Calculated properties

## Ba2Pt3Zn6 (space group P-62m)
DFT-r2SCAN results
CIELAB lightness L*: 81
colour parameter a*: 3
b* value: 4
metric chroma C*_ab: 5

## Zr4RhZn (space group I422)
DFT-r2SCAN results
CIELAB lightness L*: 80
colour parameter a*: 1
b* value: 3
metric chroma C*_ab: 3

## Zr3Pd2Al7 (space group R-3m)
DFT-r2SCAN results
CIELAB lightness L*: 77
colour parameter a*: 1
b* value: 1
metric chroma C*_ab: 1

## ZrIr5 (space group Cmmm)
DFT-r2SCAN results
CIELAB lightness L*: 84
colour parameter a*: 1
b* value: 3
metric chroma C*_ab: 3

## DyMn12 (space group I-4m2)
DFT-r2SCAN results
CIELAB lightness L*: 74
colour parameter a*: 2
b* value: 0.00
metric chroma C*_ab: 2

## Cu2HfGa (space group Fm-3m)
DFT-r2SCAN results
CIELAB lightness L*: 75
colour parameter a*: 3
b* value: 1
metric chroma C*_ab: 3

## ZrNbAl2 (space group Pnma)
DFT-r2SCAN results
CIELAB lightness L*: 76
colour parameter a*: 3
b* value: 1
metric chroma C*_ab: 3

## Ca3Ag9Al2 (space group Immm)
DFT-r2SCAN results
CIELAB lightness L*: 91
colour parameter a*: -1
b* value: 2
metric chroma C*_ab: 3

## Y2Pd9Ag (space group P4/mmm)
DFT-r2SCAN results
CIELAB lightness L*: 75
colour parameter a*: -1
b* value: -6
metric chroma C*_ab: 6

## Y2SnSb (space group Cmcm)
r2SCAN+rVV10 results
CIELAB lightness L*: 71
colour parameter a*: 2
b* value: -2
metric chroma C*_ab: 3

## NiRhGe2 (space group Pmc21)
DFT-r2SCAN results
CIELAB lightness L*: 77
colour parameter a*: 0.00
b* value: 2
metric chroma C*_ab: 2

## MgRhIrSn (space group F-43m)
DFT-r2SCAN results
CIELAB lightness L*: 75
colour parameter a*: 0.00
b* value: 3
metric chroma C*_ab: 3

## La2CoInSn (space group P4/mmm)
DFT-r2SCAN results
CIELAB lightness L*: 77
colour parameter a*: -3
b* value: -1
metric chroma C*_ab: 3

## BaLa2ScO5 (space group Immm)
DFT-r2SCAN results
CIELAB lightness L*: 42
colour parameter a*: 7
b* value: 3
metric chroma C*_ab: 8

## L21 ScNi2In
DFT-r2SCAN results
CIELAB lightness L*: 76
colour parameter a*: 0.00
b* value: 13
metric chroma C*_ab: 13

## La3SiTe2 (space group Immm)
r2SCAN+rVV10 results
CIELAB lightness L*: 63
colour parameter a*: -2
b* value: -1
metric chroma C*_ab: 2

## Sc4AuSnO (space group Cmcm)
DFT-r2SCAN results
CIELAB lightness L*: 75
colour parameter a*: 1
b* value: 5
metric chroma C*_ab: 5

## BaSrAu2Ga2 (space group P-3m1)
DFT-r2SCAN results
CIELAB lightness L*: 81
colour parameter a*: 0.00
b* value: 3
metric chroma C*_ab: 3

## Pa2OsSi2 (space group Immm)
DFT-r2SCAN results
CIELAB lightness L*: 80
colour parameter a*: 1
b* value: 5
metric chroma C*_ab: 5

## LaSnGe (space group Cmcm)
DFT-r2SCAN results
CIELAB lightness L*: 79
colour parameter a*: 5
b* value: 8
metric chroma C*_ab: 10

## YZr4N6 (space group Cmcm)
DFT-r2SCAN results
CIELAB lightness L*: 52
colour parameter a*: -2
b* value: -12
metric chroma C*_ab: 13

## GdNi5 (space group P6/mmm)
DFT-r2SCAN results
CIELAB lightness L*: 83
colour parameter a*: 0.00
b* value: 3
metric chroma C*_ab: 3

## YSc6Te8 (space group Fm-3m)
r2SCAN+rVV10 results
CIELAB lightness L*: 58
colour parameter a*: -5
b* value: -5
metric chroma C*_ab: 7

## YbCd(OH)2Br2 (space group P3m1)
r2SCAN+rVV10 results
CIELAB lightness L*: 41
colour parameter a*: -1
b* value: 2
metric chroma C*_ab: 2